monoclinic Ir7CuGe8 (Pm, #6) was studied in r2SCAN, where its shear modulus equals 74 GPa and its tensile modulus equals 195 GPa.
In experiments on HfB2 (P6/mmm), the shear modulus is 236 GPa (hexagonal, average shear modulus) and the Young's modulus is 500 GPa (298 K). AlB2-type HfB2 (P6/mmm) was studied in r2SCAN, where its shear modulus equals 253 GPa and its tensile modulus equals 572 GPa.
Within r2SCAN, ScTi5N4 (C2/m) is found to have a shear modulus of 134 GPa and a tensile modulus of 330 GPa.
Within r2SCAN, triclinic Ca7Y5Os4O24 (P1, #1) is found to have a shear modulus of 73 GPa and a tensile modulus of 189 GPa.
triclinic Ba3PtV4(PO4)8 (P1, #1) was studied in r²SCAN+U, where its shear modulus equals 37 GPa and its tensile modulus equals 94 GPa.
Within r²SCAN+rVV10, rhombohedral MgPdAl6V8O32 (R3, #146) is found to have a shear modulus of 43 GPa and a tensile modulus of 104 GPa.
hexagonal ScGaO3 (P6_3cm, #185) was studied in r2SCAN, where its shear modulus equals 92 GPa and its tensile modulus equals 239 GPa.
rhombohedral Rh3Te8 (R-3, #148) was studied in r2SCAN, where its shear modulus equals 47 GPa and its tensile modulus equals 113 GPa.
orthorhombic Ba2Ti3TaAs4O2 (Cmmm, #65) was studied in r2SCAN, where its shear modulus equals 44 GPa and its tensile modulus equals 111 GPa.
trigonal Zr20Sb12N3Br (P-31m, #162) was studied in r2SCAN, where its shear modulus equals 59 GPa and its tensile modulus equals 152 GPa.
Within r2SCAN, triclinic Bi11MnO11(SO3)6F (P1, #1) is found to have a shear modulus of 31 GPa and a tensile modulus of 79 GPa.
Within r²SCAN+D4, trigonal Sb2Se3 (P-3c1, #165) is found to have a shear modulus of 9 GPa and a tensile modulus of 24 GPa.
Within r2SCAN, rhombohedral BaTiF6 (R-3m, #166) is found to have a shear modulus of 27 GPa and a tensile modulus of 70 GPa.
Within r2SCAN, Hf8N (Pnnm) is found to have a shear modulus of 74 GPa and a tensile modulus of 185 GPa.
L12 NbRu3 (Pm-3m) was studied in r2SCAN, where its shear modulus equals 134 GPa and its tensile modulus equals 349 GPa.
tetragonal Cd3TeSe2 (I-4m2, #119) was studied in r²SCAN+rVV10, where its shear modulus equals 14 GPa and its tensile modulus equals 38 GPa.
monoclinic ZnHfN2 (Pm, #6) was studied in r2SCAN, where its shear modulus equals 76 GPa and its tensile modulus equals 201 GPa.
Within r²SCAN+rVV10, rhombohedral Sr2TeSe (R-3m, #166) is found to have a shear modulus of 27 GPa and a tensile modulus of 66 GPa.
orthorhombic Zn3AlAsS3 (Pmn2_1, #31) was studied in r2SCAN, where its shear modulus equals 36 GPa and its tensile modulus equals 92 GPa.
Within r2SCAN, orthorhombic Cd2SnGeN4 (Pmn2_1, #31) is found to have a shear modulus of 59 GPa and a tensile modulus of 156 GPa.
hexagonal Cs2B3C13 (P6/mmm, #191) was studied in r2SCAN, where its shear modulus equals 56 GPa and its tensile modulus equals 140 GPa.
orthorhombic Sr2HfSe4 (Pbca, #61) was studied in r²SCAN+rVV10, where its shear modulus equals 19 GPa and its tensile modulus equals 50 GPa.
tetragonal Ti2Ga5Ge (P4/mmm, #123) was studied in r2SCAN, where its shear modulus equals 82 GPa and its tensile modulus equals 198 GPa.
Within r²SCAN+rVV10, trigonal GaSi2O4(AsO4) (P3_2, #145) is found to have a shear modulus of 30 GPa and a tensile modulus of 74 GPa.